Calculated properties

* CsPb2TiCl8 in P-1: r2SCAN+U+rVV10 mean Bader effective charge Q_B of Cs 0.89 e, mean Bader effective charge Q_B of Pb 1.34 e, mean Bader effective charge Q_B of Ti 1.92 e, mean Bader effective charge Q_B of Cl -0.68 e